NiAs-type platinum monobismuthide by MACE-MPA-0 (machine-learned potential) => formation energy -0.3 eV per atom
trigonal AgLaOSe in P3m1 by PBEsol => density 6.210 g/cm³, mean distance to the nearest neighbour 2.430 Å, lattice constant a 4.173 Å, lattice constant c 6.059 Å, mean distance from the Se site to its 3 nearest neighbours 2.513 Å
α-Si3N4 in P31c, -3% biaxial strain in the (0001) plane, other dimensions held by PBEsol => mean distance to the nearest neighbour 1.708 Å, shortest distance from Si to its first shell of neighbours 1.700 Å, longest distance from Si to its first shell of neighbours 1.730 Å
MgSnSe2 in P4/mmm by r²SCAN+rVV10 => density of states within about 0.2 eV of the Fermi level 0.048 states/eV per atom, shear modulus (Hill average) 35.01 GPa, Young's modulus (Hill average) 88.10 GPa, elastic constant C11 106.4 GPa, elastic constant C12 57.47 GPa, elastic constant C13 19.84 GPa
cubic SrZrO3 in Pm-3m by LDA (remark: doubtful: it includes the strain energy of another functional's geometry) => energy relative to the Cmcm structure 57.91 meV/atom
ZrGeO4 in P-4m2 by PBE => electron effective mass 0.26 electron masses
tetragonal BiLiO₂ in P4mm by r²SCAN+D4 => hole mass (harmonic mean over directions) 0.741 m_e
ZnHgSeTe in Pmm2, +3% biaxial strain in the (001) plane by r²SCAN => volume 29 Å³ per atom
TaSi in P63/mmc, at 1.5 GPa by MACE-MPA-0 (machine-learned potential) (remark: without LO-TO splitting) => highest zone-center phonon 444 cm⁻¹
w-boron nitride in P6₃mc, +2.4% (0001) biaxial strain, out-of-plane dimension fixed by non-SCC DFTB (tight binding) => lowest optical phonon at the zone centre (negative if imaginary) 454.9 cm⁻¹
hexagonal SiO₂ (silica) in P6₂22, -2.4% biaxial strain parallel to (0001) by LDA => electron effective mass 0.73 electron masses; vs lab value: SiO2 (amorphous): electron mass 0.5 m_e (film, tunnelling effective mass, thermally grown thin oxide, Fowler-Nordheim tunnelling)
orthorhombic B₄N₃As in Pmm2, at the lattice parameters of B₄N₃P by PBE+D4 => calculated band gap 0.0 eV
orthorhombic Ca₂Sr₂Sb₂O in Imm2 by HSE06@PBE => calculated band gap 1.6 eV
monoclinic FeMoB₈ in C2/m by r²SCAN (remark: doubtful: it includes the strain energy of another functional's geometry) => formation energy -0.1 eV per atom
Mn3Ni2Si in Fd-3m by r²SCAN+rVV10 => magnetic moment 1.9 μB per atom
hexagonal ZnMg₂O₃ in P6̄m2, +1% (0001) biaxial strain, out-of-plane dimension fixed by mBJ => electron effective mass 0.44 electron masses